Simulation summary

reaction SeO(OH)2(g) + e⁻ → SeO(OH)(g) + OH⁺(g) + 2e⁻ by PBE0-D3(BJ)//ωB97X-D3(BJ) (remark: not checked against measurements) -> thermochemical threshold energy at 0 K 15.72 eV
gas-phase reaction e + GeFI → GeF + I⁺ + 2e by CCSD(T)//ωB97X-D3(BJ) (remark: not checked against measurements) -> thermochemical threshold energy at 0 K 13.06 eV
gas-phase ion-pair formation e⁻ + Ga(acac) → Ga⁺ + acac⁻ + e⁻, acac: acetylacetonato by r2SCAN-D4//ωB97X-D3(BJ) (remark: not checked against measurements) -> thermochemical threshold energy at 0 K 7.78 eV
the gas-phase dissociative electron attachment e⁻ + MoBr → Mo⁻ + Br by PBE0-D3(BJ)//ωB97X-D3(BJ) (remark: not checked against measurements; includes a large, rough spin-orbit shift) -> thermochemical threshold energy at 0 K 2.85 eV
gas-phase ion-pair formation e⁻ + ZnEt(SMe) → ZnEt⁺ + SMe⁻ + e⁻ by CCSD(T)//ωB97X-D3(BJ) (remark: not checked against measurements) -> thermochemical threshold energy at 0 K 8.58 eV
the gas-phase dissociative electron attachment e⁻ + BMe2(OH) → BMe2 + OH⁻ by ωB97M-V//ωB97X-D3(BJ) (remark: not checked against measurements) -> thermochemical threshold energy at 0 K 4.72 eV
B(NH2)2⁺ formation from gas-phase BF(NH2)2 (e⁻ + BF(NH2)2 → B(NH2)2⁺ + F + 2e⁻) by ωB97M-V//ωB97X-D3(BJ) (remark: not checked against measurements) -> thermochemical threshold energy at 0 K 12.92 eV
gas-phase dissociative ionization e⁻ + AsH2(iPr) → AsH(iPr)⁺ (rearranged) + H + 2 e⁻ by CCSD(T)//ωB97X-D3(BJ) (remark: not checked against measurements) -> thermochemical threshold energy at 0 K 10.93 eV
the gas-phase dissociative electron attachment e⁻ + PdO → Pd⁻ + O by r2SCAN-D4//ωB97X-D3(BJ) (remark: not checked against measurements) -> thermochemical threshold energy at 0 K 2.19 eV
the gas-phase dissociative electron attachment e⁻ + TiCl4 → TiCl3 + Cl⁻ by ωB97M-V//ωB97X-D3(BJ) (remark: not checked against measurements; unsure, as CCSD(T) disagrees) -> thermochemical threshold energy at 0 K 0.03 eV
the gas-phase dissociative electron attachment e⁻ + ZnEt2 → ZnEt + C2H5⁻ by ωB97M-V//ωB97X-D3(BJ) (remark: not checked against measurements) -> thermochemical threshold energy at 0 K 3.05 eV
the gas-phase dissociative electron attachment e⁻ + CrOBr3 → CrBr3 + O⁻ by B2GP-PLYP-D3(BJ)//ωB97X-D3(BJ) (remark: not checked against measurements; spin-contaminated) -> thermochemical threshold energy at 0 K 2.68 eV
formation of a rearranged Al(CF3)Cl⁺ ion via e⁻ + Al(CF3)Cl2 → Al(CF3)Cl⁺ + Cl + 2e⁻ in the gas phase by B2GP-PLYP-D3(BJ)//ωB97X-D3(BJ) (remark: not checked against measurements) -> thermochemical threshold energy at 0 K 11.30 eV
gas-phase dissociative ionization e⁻ + Ta(O)Me → TaMe⁺ + O + 2 e⁻ by B2GP-PLYP-D3(BJ)//ωB97X-D3(BJ) (remark: not checked against measurements) -> thermochemical threshold energy at 0 K 15.01 eV
dissociative electron attachment to gas-phase C3H6 yielding CH3CHCH⁻ + H, parent molecule: propene by B2GP-PLYP-D3(BJ)//ωB97X-D3(BJ) (remark: not checked against measurements) -> thermochemical threshold energy at 0 K 3.99 eV
gas-phase ion-pair formation e⁻ + IrMe(CO)3 → IrMe(CO)2⁻ + CO⁺ + e⁻ by r2SCAN-D4//ωB97X-D3(BJ) (remark: not checked against measurements) -> thermochemical threshold energy at 0 K 14.06 eV
gas-phase dissociative electron attachment e⁻ + SiMeF2 → SiF2 + CH3⁻ by r2SCAN-D4//ωB97X-D3(BJ) (remark: not checked against measurements) -> thermochemical threshold energy at 0 K 2.07 eV
dissociative electron attachment to gas-phase ZrH2Cl yielding ZrHCl⁻ + H by B2GP-PLYP-D3(BJ)//ωB97X-D3(BJ) (remark: not checked against measurements; a structure keeps a stray imaginary mode) -> thermochemical threshold energy at 0 K 2.02 eV
gas-phase reaction e + WOBr3 → WBr3 + O⁺ + 2e by CCSD(T)//ωB97X-D3(BJ) (remark: not checked against measurements; some of this molecule's thresholds have a large triples correction) -> thermochemical threshold energy at 0 K 20.61 eV
the gas-phase dissociative electron attachment e⁻ + Mo(tBu)F5 → MoF5⁻ + tBu by B2GP-PLYP-D3(BJ)//ωB97X-D3(BJ) (remark: not checked against measurements) -> thermochemical threshold energy at 0 K -2.17 eV
dissociative electron attachment to gas-phase CH3CHF yielding CH3CH⁻ + F, parent molecule: 1-fluoroethyl radical by r2SCAN-D4//ωB97X-D3(BJ) (remark: not checked against measurements) -> thermochemical threshold energy at 0 K 4.92 eV
gas-phase reaction e + CHClBr → CClBr + H⁺ + 2e by B2GP-PLYP-D3(BJ)//ωB97X-D3(BJ) (remark: not checked against measurements) -> thermochemical threshold energy at 0 K 17.29 eV
IrH2 + H⁻ channel of DEA to gaseous IrH3 by CCSD(T)//ωB97X-D3(BJ) (remark: not checked against measurements) -> thermochemical threshold energy at 0 K 2.50 eV
gas-phase dissociative ionization e⁻ + GeMe3(dmae) → GeMe2(dmae) + CH3⁺ + 2 e⁻, dmae: 2-dimethylaminoethoxo by r2SCAN-D4//ωB97X-D3(BJ) (remark: not checked against measurements) -> thermochemical threshold energy at 0 K 13.16 eV
the gas-phase dissociative ionization e⁻ + HiPr-fmd → CH3CHNCHNHCH(CH3)2 + CH3⁺ + 2 e⁻, parent molecule: N,N'-diisopropylformamidine by B2GP-PLYP-D3(BJ)//ωB97X-D3(BJ) (remark: this method's mean absolute error is over its lab check's limit) -> thermochemical threshold energy at 0 K 13.01 eV
the gas-phase dissociative electron attachment e⁻ + HfOI2 → HfOI⁻ + I by B2GP-PLYP-D3(BJ)//ωB97X-D3(BJ) (remark: not checked against measurements) -> thermochemical threshold energy at 0 K 1.71 eV
the gas-phase dissociative electron attachment e⁻ + TaH3 → TaH2 + H⁻ by B2GP-PLYP-D3(BJ)//ωB97X-D3(BJ) (remark: not checked against measurements; a ground state's spin is unsure) -> thermochemical threshold energy at 0 K 2.65 eV
the gas-phase ion-pair formation e⁻ + EtCpH → C6H7⁺ (SMILES [CH2]C1=CC=CC1) + CH3⁻ + e⁻, parent molecule: 1-ethylcyclopentadiene by PBE0-D3(BJ)//ωB97X-D3(BJ) (remark: not checked against measurements) -> thermochemical threshold energy at 0 K 9.87 eV
the gas-phase dissociative ionization e⁻ + SiH(CF3) → SiH + CF3⁺ + 2 e⁻ by PBE0-D3(BJ)//ωB97X-D3(BJ) (remark: not checked against measurements) -> thermochemical threshold energy at 0 K 11.93 eV
gas-phase ion-pair formation e⁻ + TeMe2 → TeMe⁻ + CH3⁺ + e⁻ by ωB97M-V//ωB97X-D3(BJ) (remark: not checked against measurements) -> thermochemical threshold energy at 0 K 10.31 eV
gas-phase dissociative electron attachment e⁻ + AlCl2(OMe) → AlCl2 + OCH3⁻ by PBE0-D3(BJ)//ωB97X-D3(BJ) (remark: not checked against measurements) -> thermochemical threshold energy at 0 K 3.15 eV
gas-phase ion-pair formation e⁻ + Mo(EtCp)(CO)2(NO) → Mo(EtCp)(CO)(NO)⁻ + CO⁺ + e⁻ by PBE0-D3(BJ)//ωB97X-D3(BJ) (remark: not checked against measurements) -> thermochemical threshold energy at 0 K 14.81 eV